Calculated properties

third transition state in the aqueous cleavage of the Mo-N bond of MoO2(OH)-NHMoO2OH (a cluster model of the oxidised surface of a nitride of Mo) by H2O2 (keeping its O-O bond), 3 further explicit waters, etchant at 1 mol/L, a path on which the metal first binds the new group; at this point: Mo-N breaks
functional: B3LYP-D4/C-PCM
Mo-N bond distance (bond to the leaving group): 3.177 Å
modulus of the imaginary frequency ωi: 71 cm^-1

the aqueous equilibrium [Co(C6H5N3)(H2O)5]³⁺ ⇌ [Co(C6H5N3)(OH)(H2O)4]²⁺ + H⁺, ligand, in any protonation state: benzotriazole
functional: ωB97M-V/C-PCM//B3LYP-D4 with no outer waters and a literature proton hydration energy
remark: the same calculation in ωB97M-V/SMD missed its lab check
acid dissociation exponent at 25 °C: -10.9

amorphous phase of In-Ga-Zn-O with 2:3:1 cation stoichiometry, Zn atom (with a share of the trapped electrons; neighbours O at 2.00, 2.01 and 2.13 Å; nearest metal Ga at 2.45 Å; 1.63 Å from the defect) at an O vacancy (charge 0; the missing O was bonded to 2 In, 1 Ga and 1 Zn; nearest metals Zn at 1.6 Å, Ga at 1.7 Å, In at 2.4 Å, In at 2.6 Å and In at 3.5 Å)
functional: LAK on r2SCAN geometries
remark: such values missed their lab check; a learned potential made the glass
⁶⁷Zn C_Q: 22.9 MHz
electric field gradient asymmetry parameter: 0.62

alpha-BeO, Sr-on-Be substitution
functional: DD-RSH-CAM
minimum Sr–O interatomic distance in charge state -2: 2.15 Å
Sr displacement from the ideal lattice site, charge state -2: 0.06 Å

interfacial Mg in the Rh(111)/Si₃N₄(0001) coincidence interface (beta polymorph of Si₃N₄), most stable interstitial site, 1.56 nm² per solute atom, 25:3 coincidence of surface unit cells, 30° in-plane rotation, strain in Si₃N₄ of 2% and 2%
functional: r²SCAN
remark: not checked against measurements; an idealized interface, with no sites tried inside the Si3N4
energy change on moving the solute from a substitutional site in bulk Rh to the segregation site: -0.92 eV

silyl-transfer reaction MoO₂I₂ + SiHCl₃ → MoO₂(SiCl₃)I + HI in the gas phase
functional: transition-state theory with Eckart tunneling on PW6B95-D3(BJ)//ωB97X-D3(BJ)
remark: not checked against measurements
base-10 logarithm of the limiting high-pressure rate constant k∞ in cm³ molecule⁻¹ s⁻¹ at 100 °C: -37.0
base-10 logarithm of the limiting high-pressure rate constant k∞ in cm³ molecule⁻¹ s⁻¹ at 200 °C: -32.3
base-10 logarithm of the limiting high-pressure rate constant k∞ in cm³ molecule⁻¹ s⁻¹ at 300 °C: -29.2
base-10 logarithm of the limiting high-pressure rate constant k∞ in cm³ molecule⁻¹ s⁻¹ at 400 °C: -27.0

substitutional Si on the Se site in freestanding 1T-ZrSe₂ monolayer
functional: HSE06
remark: depends on the cell's size; not checked against measurements
formation energy when neutral (from diamond-structure Si and solid Se): 4.38 eV

amorphous In2O3, In atom (bonded to 6 O; 3.08 Å from the defect) at an O vacancy with one H 2.8 Å away (charge -1; as H on metal; the missing O was bonded to 4 In; the metals nearest to the vacant site are In at 1.8 Å, In at 2.1 Å, In at 2.1 Å, In at 2.6 Å and In at 3.7 Å)
functional: HSE06 on r2SCAN geometries
remark: such values missed their lab check, which had only other elements; a learned potential made the glass; it may ionize in a larger cell; metals trap two of the electrons, and in HSE06 such forms are almost never as stable as charge +1; the sign means little, as η is near 1
¹¹⁵In C_Q: 180 MHz

4H-SiC (P63mc), La on Si's site, 4H polytype, quasi-cubic (k) Si site, neutral, 1 unpaired electron, averaged over directions
functional: HSE06 (partly with r2SCAN force constants) + T-matrix and Boltzmann transport
remark: the same calculation in r2SCAN missed its lab check; leaves out scattering by the defect's spin or reorientation; rough, as it's largely extrapolated to long waves; from a small supercell, whose images affect the defect strongly; the force constants are rough
κph (T = 300 K, n_def = 1 × 10²¹ cm⁻³): 30.5 W/mK

amorphous indium-zinc oxide (1:1 In:Zn), quenched, defect-free, sample ID 6
functional: HSE06 ΔSCF on r2SCAN geometries
remark: such values missed their lab check; a learned potential made the glass
shift in the average binding-energy separation (O 1s minus In 3d) with respect to crystalline In₂O₃: -0.09 eV
shift in the average binding-energy separation (O 1s minus Zn 2p) with respect to crystalline ZnO: -0.54 eV

reaction RuO(dmbd)* → Ru(dmbd)* + O* on Ru(10-11), dmbd: 2,3-dimethylbutadiene
functional: rev-vdW-DF2
imaginary frequency of the transition state (magnitude, rigid slab): 104 cm^-1
transition-state net Bader charge of the adsorbate: -0.94 e
ΔZPE‡ (forward): -0.02 eV

hydroxylated (1̄11) surface of monoclinic HfO₂ with 2.3 terminal OH/nm² and 2.3 bridging OH/nm², band of the Si-C stretch of CH2 bonded to C and Si (one mode per cell) at the reacting site after the step O-H* + Si(nPr)Cl3 → O-Si(nPr)Cl2* + HCl, 1.3 nm² surface cell
functional: PBEsol
remark: the product may have lower forms
bond length averaged over the stretching bonds: 1.895 Å

the second intermediate in the aqueous cleavage of the Si-N bond of Si(OSiH3)2(NH2)-NHSiH3 (a cluster model of silicon oxynitride) by HF2⁻ with NH4⁺, 3 further explicit waters, etchant at 1 mol/L, its parts already together, associative path; at this point: adduct
functional: ωB97M-V/SMD//B3LYP-D4
bond order (Wiberg) of the Si–N linkage to the departing fragment: 0.62
q_IAO(central Si): 1.82 e
intrinsic atomic orbital (IAO) charge of the departing nitrogen: -1.18 e

wurtzite-structure GaN containing 12.5 at.% zinc and 12.5 at.% germanium relative to total cations, no applied stress, one SQS realization with cell contents Ga₃₆Zn₆Ge₆N₄₈
functional: HSE06
remark: the same calculation in r2SCAN+rVV10 missed its lab check
εxx^∞ (x ⊥ c): 5.19
ε∞ (E ∥ c): 5.35

reaction SiHCl₃* → SiHCl₂* + Cl* on Si-terminated MnP-type RhSi(011) (axes b < a < c) precovered with 10.1 F per nm², supercell area of 1.58 nm²
functional: RPBE//rev-vdW-DF2
remark: the layer has a lower arrangement that the search missed; the surface itself rearranges; counts from the reactant's rearranged layer; the top may be too high, as its layer is in a higher form than the reactant's; may include a further rebuilding of the surface
transition-state level on the energy profile, with the gas-phase reactant as zero: 3.33 eV

Ni(Me-amd)2 adsorbed on Al/Ni-terminated NiAl(110) precovered with 4.9 CN per nm², 1.64 nm² cell, Me-amd: N,N'-dimethylacetamidinate
functional: rev-vdW-DF2
Bader charge on the adsorbate (net): -1.29 e
ΔΦ_ads: -1.22 eV